Relaxed structures from a DFT study of C on Si's site next to N on Si's site in Si (Fd-3m)

They can include metastable forms and reference structures, such as a clean host or a free molecule. Learned potentials proposed many of the starting structures, and made any amorphous part.

A periodic cell (CNSi214, charge -1), relaxed in HSE06:
216
Lattice="16.3327 0 0 0 0 16.3327 0 -16.3327 0" pbc="T T T"
Si 0.675 -15.659 0.676
Si 6.096 -15.666 0.668
Si 11.561 -15.65 0.7
Si 3.391 -12.949 0.673
Si 8.841 -12.935 0.686
Si 14.289 -12.922 0.7
Si 0.681 -10.206 0.683
Si 6.123 -10.215 0.673
Si 11.574 -10.202 0.686
Si 3.405 -7.495 0.654
Si 8.854 -7.484 0.673
Si 14.305 -7.457 0.668
Si 0.683 -4.758 0.664
Si 6.134 -4.766 0.654
Si 11.588 -4.752 0.673
Si 3.397 -2.044 0.664
Si 8.845 -2.042 0.683
Si 14.298 -2.036 0.676
Si 4.748 -14.305 2.048
Si 7.482 -11.574 2.045
Si 4.762 -8.857 2.031
Si 10.213 -8.843 2.045
Si 15.654 -8.842 2.047
Si 2.045 -6.137 2.015
Si 7.496 -6.123 2.031
Si 12.944 -6.109 2.048
Si 4.776 -3.406 2.015
Si 15.66 -3.4 2.038
Si 2.039 -0.688 2.037
Si 7.481 -0.682 2.046
Si 10.203 -14.291 2.063
Si 15.653 -14.3 2.052
Si 2.03 -11.603 2.055
Si 12.93 -11.564 2.063
Si 10.243 -3.39 2.055
Si 12.939 -0.681 2.052
Si 3.391 -15.671 3.42
Si 8.859 -15.666 3.431
Si 14.298 -15.659 3.418
Si 6.125 -12.948 3.403
Si 11.575 -12.936 3.427
Si 3.405 -10.235 3.394
Si 8.854 -10.215 3.404
Si 14.305 -10.22 3.431
Si 0.694 -7.485 3.403
Si 6.139 -7.5 3.389
Si 11.587 -7.486 3.403
Si 3.427 -4.788 3.364
Si 8.874 -4.766 3.394
Si 14.31 -4.752 3.42
Si 0.691 -2.052 3.408
Si 6.124 -2.055 3.403
Si 0.682 -12.985 3.454
Si 11.624 -2.043 3.454
Si 4.781 -6.142 4.747
Si 2.077 -3.438 4.726
Si 7.48 -14.305 4.78
Si 12.941 -14.302 4.792
Si 4.758 -11.598 4.769
Si 10.21 -11.571 4.779
Si 15.649 -11.617 4.809
Si 2.045 -8.873 4.752
Si 7.496 -8.857 4.766
Si 12.944 -8.841 4.78
Si 10.237 -6.119 4.769
Si 15.671 -6.117 4.772
Si 7.512 -3.406 4.752
Si 4.756 -0.7 4.772
Si 10.256 -0.678 4.809
Si 15.661 -0.69 4.777
Si 2.023 -14.384 4.851
Si 13.023 -3.384 4.851
Si 6.108 -15.671 6.136
Si 3.39 -12.964 6.138
Si 8.854 -12.949 6.137
Si 0.683 -10.224 6.13
Si 6.134 -10.235 6.122
Si 11.588 -10.215 6.137
Si 3.427 -7.525 6.1
Si 8.874 -7.495 6.122
Si 14.31 -7.469 6.136
Si 0.732 -4.769 6.12
Si 6.164 -4.788 6.101
Si 11.603 -4.751 6.138
Si 3.408 -2.093 6.12
Si 8.863 -2.044 6.13
Si 11.646 -15.673 6.202
Si 14.312 -13.007 6.202
Si 0.672 -15.798 6.261
Si 14.437 -2.033 6.261
Si 4.676 -14.384 7.504
Si 10.228 -14.301 7.502
Si 2.033 -11.592 7.494
Si 7.472 -11.603 7.498
Si 12.94 -11.588 7.502
Si 4.776 -8.873 7.482
Si 15.66 -8.851 7.488
Si 10.242 -8.833 7.498
Si 2.077 -6.162 7.451
Si 7.512 -6.137 7.482
Si 13.023 -6.037 7.504
Si 4.801 -3.438 7.451
Si 10.231 -3.394 7.494
Si 7.49 -0.688 7.488
Si 15.637 -14.417 7.616
Si 16.022 -3.27 7.619
Si 1.908 -1.051 7.619
Si 13.056 -0.665 7.616
N 1.044 -2.405 8.483
Si 6.073 -12.985 8.845
Si 3.397 -10.224 8.844
Si 8.845 -10.206 8.847
Si 0.691 -7.481 8.836
Si 6.124 -7.485 8.833
Si 11.624 -7.434 8.845
Si 3.408 -4.769 8.795
Si 8.863 -4.758 8.844
Si 6.12 -2.052 8.836
Si 3.266 -15.798 8.855
Si 8.851 -15.659 8.853
Si 0.675 -12.96 8.853
Si 11.569 -12.93 8.869
Si 14.298 -10.212 8.853
Si 14.437 -4.627 8.855
Si 11.599 -2.035 8.853
Si 14.429 -15.79 9.183
Si 1.909 -3.27 9.838
Si 1.911 -14.417 10.223
Si 7.476 -14.3 10.207
Si 12.93 -14.291 10.229
Si 4.719 -11.617 10.211
Si 10.201 -11.562 10.217
Si 15.645 -11.586 10.215
Si 2.039 -8.851 10.2
Si 7.481 -8.842 10.206
Si 12.939 -8.837 10.207
Si 4.756 -6.117 10.189
Si 10.256 -6.08 10.211
Si 15.661 -6.111 10.199
Si 7.49 -3.4 10.2
Si 13.056 -3.272 10.223
Si 4.75 -0.69 10.199
Si 10.225 -0.673 10.215
C 15.344 -0.372 10.516
Si 0.344 -15.79 11.431
Si 0.672 -4.627 11.423
Si 3.266 -2.033 11.423
Si 14.429 -1.705 11.431
Si 3.326 -13.007 11.548
Si 11.646 -4.687 11.548
Si 6.109 -15.659 11.562
Si 11.555 -15.626 11.595
Si 8.827 -12.922 11.571
Si 14.265 -12.917 11.595
Si 0.675 -10.212 11.562
Si 6.097 -10.22 11.555
Si 11.561 -10.188 11.571
Si 3.391 -7.469 11.55
Si 8.859 -7.457 11.555
Si 14.298 -7.47 11.563
Si 6.108 -4.752 11.55
Si 8.851 -2.036 11.562
Si 2.023 -6.037 12.837
Si 4.676 -3.384 12.837
Si 15.637 -3.272 12.804
Si 1.911 -0.665 12.804
Si 4.736 -14.302 12.919
Si 10.183 -14.278 12.943
Si 15.631 -14.291 12.93
Si 2.026 -11.588 12.92
Si 7.464 -11.564 12.93
Si 12.917 -11.544 12.943
Si 4.748 -8.841 12.916
Si 10.203 -8.825 12.93
Si 15.653 -8.837 12.921
Si 7.48 -6.109 12.916
Si 12.941 -6.097 12.919
Si 10.227 -3.387 12.92
Si 7.476 -0.681 12.921
Si 12.93 -0.66 12.93
Si 3.326 -15.673 14.214
Si 0.682 -7.434 14.236
Si 14.312 -4.687 14.214
Si 6.073 -2.043 14.236
Si 8.827 -15.65 14.299
Si 14.265 -15.626 14.305
Si 0.659 -12.93 14.291
Si 6.101 -12.936 14.285
Si 11.559 -12.92 14.301
Si 3.391 -10.215 14.272
Si 8.841 -10.202 14.286
Si 14.289 -10.188 14.299
Si 6.125 -7.486 14.273
Si 11.575 -7.462 14.285
Si 3.39 -4.751 14.258
Si 8.854 -4.752 14.272
Si 0.674 -2.035 14.261
Si 11.569 -2.02 14.291
Si 2.026 -14.301 15.632
Si 4.748 -11.571 15.65
Si 2.03 -8.833 15.618
Si 7.482 -8.843 15.647
Si 4.758 -6.119 15.623
Si 10.21 -6.109 15.65
Si 15.649 -6.08 15.604
Si 2.033 -3.394 15.629
Si 7.472 -3.39 15.618
Si 12.94 -3.387 15.633
Si 4.719 -0.678 15.604
Si 15.645 -0.673 15.635
Si 7.464 -14.291 15.658
Si 12.917 -14.278 15.677
Si 10.2 -11.561 15.66
Si 15.644 -11.562 15.659
Si 12.93 -8.825 15.657
Si 10.201 -0.672 15.659
